Calculated properties

According to HISS, oxygen vacancy near the a-Y2O3/a-SiO2 interface (layer: amorphous Y2O3, distance from interface 1: 0.7 Å, bonded atoms: 1 Si + 3 Y) (remark: one site in one model; a nearby site is lower; a lower state of another sort isn't counted; a lower structure may be missing; the same calculation in HSE06 missed its lab check) has a U_eff = E(q+1) + E(q−1) − 2E(q) at q = +1 of 0.55 eV. According to r2SCAN, a Si DB with three O nearest neighbours near the Si(001)/SiO2 interface (model #3) (3.6 Å into the amorphous SiO2 from interface 2, total charge 0, reaction: Si-H + NH3 → Si-NH2 + H2) (remark: one path at one site in one model; the reactants have a lower arrangement; not checked against measurements) has an E_rel of the initial state (ref. charge-neutral passivated site alone and free NH3) of -0.01 eV. At the PBEsol on r²SCAN+rVV10 geometries level, an unsupported 6-cation-layer (010) slab cleaved from ferroelectric o-Hf0.5Zr0.5O2 (Pca21) (P along c, Hf and Zr ordered on alternate planes, F substituted for 2 O per 27 Å² on each face, 2 F per O removed) (remark: not checked against measurements; the bare film is only metastable; it may have no barrier to the lower form; only metastable) shows an E(products) − E(reactants) per O replaced by 2 F when the clean slab reacts with HF and liberates H2O of -2.313 eV. According to PBEsol, the band of the bend of OH bonded to Si (mixed with the Si-O stretch of OH bonded to Si; motion of the slab's own bonds; 2 modes per cell) at the reacting site before the step O-H* + Mo(NtBu)2(NMe2)2 → O-Mo(NtBu)2(NMe2)* + HNMe2 on α-cristobalite SiO2(101) surface with 4.9 single silanol groups per nm² (slab model with a cell area of 1.6 nm²) (remark: not checked against measurements; rough, from few k-points) has an in-plane IR intensity per cell (x + y) of 190 km/mol.